Simulation summary

Mn2CoGa (F-43m)
functional: PBEsol+DMFT
maximum PM-phase persistent d-shell moment: 3.252 μB
instantaneous d-shell moment (maximum over sites): 3.482 μB

SrCu2B2O6 (I4/mcm), Ba replacing Sr (Ba_Sr), 1 in 4
functional: PBEsol+DMFT
remark: not the ground state
maximum PM-phase persistent d-shell moment: 0.836 μB
instantaneous d-shell moment (maximum over sites): 0.931 μB

CuSeO4 (Pnma), N substituting for O (1-fold site), 1 in 32
functional: PBEsol+DMFT
maximum PM-phase persistent d-shell moment: 0.950 μB
instantaneous d-shell moment (maximum over sites): 1.030 μB

HfNb3C4 (Cmmm), Sc replacing Nb (Sc_Nb) (site 1 of 2), 1 in 12
functional: PBEsol+DMFT
maximum PM-phase persistent d-shell moment: 0.086 μB
instantaneous d-shell moment (maximum over sites): 1.649 μB

FeZnSn2O6 (R3)
functional: PBEsol+DMFT
maximum PM-phase persistent d-shell moment: 3.859 μB
instantaneous d-shell moment (maximum over sites): 3.879 μB

Ti2CoZn (P4/mmm), (110) surface plane, 10.6 Å film
functional: PBEsol+DMFT
maximum PM-phase persistent d-shell moment: 0.619 μB
instantaneous d-shell moment (maximum over sites): 1.724 μB
m*/m_band: 1.541

Fe2PtCo4Ni2 (C2/m)
functional: PBEsol+DMFT
maximum PM-phase persistent d-shell moment: 2.137 μB
instantaneous d-shell moment (maximum over sites): 2.543 μB

HfNiAuAl (P-3m1), neutral Al-site vacancy (V_Al) (next to 6 Ni), 32-atom cell
functional: PBEsol+DMFT
maximum PM-phase persistent d-shell moment: 0.052 μB
instantaneous d-shell moment (maximum over sites): 1.021 μB

RuCuAl (F-43m), Mo replacing Ru (Mo_Ru), 6.25% Mo
functional: PBEsol+DMFT
maximum PM-phase persistent d-shell moment: 0.649 μB
instantaneous d-shell moment (maximum over sites): 1.927 μB

TiV3S8 (Immm)
functional: PBEsol+DMFT
maximum PM-phase persistent d-shell moment: 0.538 μB
instantaneous d-shell moment (maximum over sites): 1.871 μB
m*/m_band: 1.406

V2FeIr9 (P4/mmm)
functional: PBEsol+DMFT
remark: not the ground state
maximum PM-phase persistent d-shell moment: 1.953 μB
instantaneous d-shell moment (maximum over sites): 2.448 μB

La2Co2Ge2N (C2/m)
functional: PBEsol+DMFT
maximum PM-phase persistent d-shell moment: 0.328 μB
instantaneous d-shell moment (maximum over sites): 1.500 μB
m*/m_band: 1.386

VCoPtPd (I-4m2)
functional: PBEsol+DMFT
maximum PM-phase persistent d-shell moment: 0.718 μB
instantaneous d-shell moment (maximum over sites): 1.982 μB

CrPd2Au6 (C2/m)
functional: PBEsol+DMFT
remark: not the ground state
maximum PM-phase persistent d-shell moment: 4.439 μB
instantaneous d-shell moment (maximum over sites): 4.508 μB

α-NiMoO4, Ga replacing Ni (Ga_Ni) (site 1 of 2), 1 in 4
functional: PBEsol+DMFT
maximum PM-phase persistent d-shell moment: 1.841 μB
instantaneous d-shell moment (maximum over sites): 1.897 μB

Fe2CoNiGe8 (Immm)
functional: PBEsol+DMFT
maximum PM-phase persistent d-shell moment: 0.511 μB
instantaneous d-shell moment (maximum over sites): 1.706 μB
m*/m_band: 1.665

V4InC2As (P-6m2)
functional: PBEsol+DMFT
maximum PM-phase persistent d-shell moment: 0.174 μB
instantaneous d-shell moment (maximum over sites): 1.813 μB
m*/m_band: 1.225

SrRu2O6 (P-31m), In replacing Ru (In_Ru), 16.7% In
functional: PBEsol+DMFT
maximum PM-phase persistent d-shell moment: 1.367 μB
instantaneous d-shell moment (maximum over sites): 2.081 μB

MnCrF5 (C2/c)
functional: PBEsol+DMFT
maximum PM-phase persistent d-shell moment: 4.911 μB
instantaneous d-shell moment (maximum over sites): 4.919 μB

NiPtO3 (R-3)
functional: PBEsol+DMFT
remark: not the ground state
maximum PM-phase persistent d-shell moment: 1.859 μB
instantaneous d-shell moment (maximum over sites): 1.906 μB

Fe2CoNi3 (Cmmm), (100) surface plane, 5.2 Å film
functional: PBEsol+DMFT
maximum PM-phase persistent d-shell moment: 2.740 μB
instantaneous d-shell moment (maximum over sites): 2.881 μB

rock salt NbC
functional: PBEsol+DMFT
maximum PM-phase persistent d-shell moment: 0.088 μB
instantaneous d-shell moment (maximum over sites): 1.654 μB

KRuTeO6 (P312)
functional: PBEsol+DMFT
remark: not the ground state
maximum PM-phase persistent d-shell moment: 2.366 μB
instantaneous d-shell moment (maximum over sites): 2.685 μB

MgSc2Mn (P4/mmm), (110) surface plane, 8.9 Å film
functional: PBEsol+DMFT
maximum PM-phase persistent d-shell moment: 2.428 μB
instantaneous d-shell moment (maximum over sites): 2.881 μB

VMnFeAl (F-43m), (110) surface, 8.0 Å film
functional: PBEsol+DMFT
maximum PM-phase persistent d-shell moment: 2.937 μB
instantaneous d-shell moment (maximum over sites): 3.240 μB

TiMn2 (Fd-3m)
functional: PBEsol+DMFT
maximum PM-phase persistent d-shell moment: 0.734 μB
instantaneous d-shell moment (maximum over sites): 2.166 μB

CrZn6 (I4/mmm)
functional: PBEsol+DMFT
maximum PM-phase persistent d-shell moment: 1.358 μB
instantaneous d-shell moment (maximum over sites): 2.398 μB

ZrCoNiSn (F-43m), Pd replacing Co (Pd_Co), 1 in 8
functional: PBEsol+DMFT
maximum PM-phase persistent d-shell moment: 0.574 μB
instantaneous d-shell moment (maximum over sites): 1.472 μB

Co4Ga3Ge (P4/mmm), (110) surface, 6.0 Å film
functional: PBEsol+DMFT
maximum PM-phase persistent d-shell moment: 0.352 μB
instantaneous d-shell moment (maximum over sites): 1.439 μB
m*/m_band: 1.605

TaRu2Fe (Fm-3m), neutral Ru antisite on the Ta site (Ru_Ta), 32-atom cell
functional: PBEsol+DMFT
maximum PM-phase persistent d-shell moment: 2.829 μB
instantaneous d-shell moment (maximum over sites): 2.993 μB

CoFe (P-3m1), Au replacing Co (Au_Co) (site 2 of 3), 1 in 18
functional: PBEsol+DMFT
maximum PM-phase persistent d-shell moment: 2.392 μB
instantaneous d-shell moment (maximum over sites): 2.672 μB

VMnAl2, (110) surface slab, about 12 Å thick, with Ga for the outermost Al
functional: PBEsol+DMFT
maximum PM-phase persistent d-shell moment: 1.761 μB
instantaneous d-shell moment (maximum over sites): 2.552 μB
m*/m_band: 2.309